When Mg2InN in P63/mmc is calculated with PET-OMAD-S (machine-learned potential), the shear modulus (Hill average) is 31.27 GPa, the Young's modulus (Hill average) is 80.73 GPa, the elastic constant C11 is 163.2 GPa, the elastic constant C12 is 50.03 GPa, the elastic constant C13 is 17.28 GPa and the elastic constant C33 is 106.2 GPa.
We ran optB88-vdW on Mg2Hg4SeS5 in P1 (remark: doubtful: it includes the strain energy of another functional's geometry) and found that its formation energy is -0.63 eV per atom.